Simulation summary

Crystal, Symmetry, Theory, Atomic volume [A^3/atom]
Co3MnSe4, P2/m, r2SCAN+rVV10, 16.4
orthorhombic TiGaSbO₆, Fdd2, r2SCAN+rVV10, 10.6
tetragonal MnTa₂Mg, P4/mmm, r²SCAN, 17.6
La3ZrN4, R-3m, r²SCAN, 16.5